First-principles data

compound, symmetry, functional, result
Ba₂Pt₃AuBi₄, P-4m2, r²SCAN+rVV10, mean Bader charge (Ba) 1.32 e; mean Bader charge (Pt) -1.02 e; mean Bader charge (Au) -0.67 e; mean Bader charge (Bi) 0.28 e
BaPd₂Si, R-3m, r2SCAN meta-GGA, mean Bader charge (Ba) 1.26 e; mean Bader charge (Pd) -0.72 e; mean Bader charge (Si) 0.17 e
Ti₆InGa₂, P4₂/mnm, r2SCAN meta-GGA, mean Bader charge (Ti) 0.60 e; mean Bader charge (In) -0.92 e; mean Bader charge (Ga) -1.30 e
SrRh₂Sb₂, C2/m, r2SCAN meta-GGA, mean Bader charge (Sr) 1.44 e; mean Bader charge (Rh) -0.71 e; mean Bader charge (Sb) -0.01 e
C30H40S2, P-1, r²SCAN+rVV10, mean Bader charge (C) -0.02 e; mean Bader charge (H) 0.00 e; mean Bader charge (S) 0.21 e
YSc2Ga9, P4/mmm, r2SCAN meta-GGA, mean Bader charge (Y) 1.45 e; mean Bader charge (Sc) 1.41 e; mean Bader charge (Ga) -0.47 e
Tl₃CrSe₃, P2₁/m, r²SCAN+rVV10, mean Bader charge (Tl) 0.46 e; mean Bader charge (Cr) 1.27 e; mean Bader charge (Se) -0.89 e
Mn₂Te₃, C2/m, r²SCAN+rVV10, mean Bader charge (Mn) 0.94 e; mean Bader charge (Te) -0.63 e
Ba₄ZnAl₃, Pmm2, r2SCAN meta-GGA, mean Bader charge (Ba) 1.03 e; mean Bader charge (Zn) -1.49 e; mean Bader charge (Al) -0.88 e
Cs₄Ce₃AgS₈, R-3m, r²SCAN+rVV10, mean Bader charge (Cs) 0.79 e; mean Bader charge (Ag) 0.50 e; mean Bader charge (Ce) 1.96 e; mean Bader charge (S) -1.19 e
Ba₂SrAu₃, P-3m1, r2SCAN meta-GGA, mean Bader charge (Ba) 1.22 e; mean Bader charge (Sr) 1.37 e; mean Bader charge (Au) -1.27 e
RuNb₄S₈, P6₃/mmc, r2SCAN meta-GGA, mean Bader charge (Ru) 0.70 e; mean Bader charge (Nb) 1.58 e; mean Bader charge (S) -0.88 e
Ta₃Zn₃C, Fd-3m, r2SCAN meta-GGA, mean Bader charge (Ta) 1.08 e; mean Bader charge (Zn) -0.37 e; mean Bader charge (C) -2.14 e
LaIr₆Si₄, P-6m2, r2SCAN meta-GGA, mean Bader charge (La) 1.61 e; mean Bader charge (Ir) -0.99 e; mean Bader charge (Si) 1.08 e
FrKS, P4/nmm, r²SCAN+rVV10, mean Bader charge (Fr) 0.75 e; mean Bader charge (K) 0.76 e; mean Bader charge (S) -1.51 e
TiCrCo, Amm2, r2SCAN meta-GGA, mean Bader charge (Ti) 1.30 e; mean Bader charge (Cr) -0.30 e; mean Bader charge (Co) -1.00 e